Computed values

RPBE ΔSCF on r2SCAN+rVV10 geometries gives a surface Ni atom (bonded to 4 Si, and to C and Mo of the adsorbate; 0.1 Å above the adsorbate-free surface's top heavy atom) beside intact adsorbed Mo(CO)6 on bare NiSi(010), in the setting Pnma, whose b is the shortest axis (coverage 0.89 per nm²) (remark: its lab check passed, but had no case like this; the thin slab distorts; the surface is metastable, as it has a lower form; at best metastable, as a reacted form is lower; a bond of the surface opens) a core-level Ni 2p3/2 binding-energy shift (relative to the substrate's own line) of -0.56 eV.